Computed values

Compound	Symmetry	System	Method	Perpendicular strain ε_⊥ along the (0001) normal [%]
GeSn6C	P3m1	+2.4% biaxial strain in the (0001) plane	r2SCAN	-1.104
Ta2CN	No. 156	-3% equibiaxial strain in (0001)	r2SCAN	2.622
Sb2S2Se	No. 166	-0.75% equibiaxial strain in (0001)	HSE06+D3	0.641
ZnS	No. 156	+1.6% equibiaxial strain in (0001)	r2SCAN	-0.948
MgHg5Se4Te2	P3m1	+1% biaxial strain in the (0001) plane	r2SCAN	-0.830
GaPbIO6	No. 149	+0.5% equibiaxial strain in (0001)	r2SCAN	-0.507
hexagonal Y2O3	No. 164	+0.8% equibiaxial strain in (0001)	r2SCAN	-0.882
B3P2Sb	P3m1	+0.75% biaxial strain in the (0001) plane	r2SCAN	-0.165
MoIr3	P63/mmc	+1.5% biaxial strain in the (0001) plane	r2SCAN	-0.934
SiGe	No. 156	+4.5% equibiaxial strain in (0001)	r2SCAN	-1.217
In3Al2GaSb6	No. 157	+0.75% equibiaxial strain in (0001)	r2SCAN	-0.327
SrCdAsI	No. 166	+2% equibiaxial strain in (0001)	r2SCAN+D3(BJ)	-1.394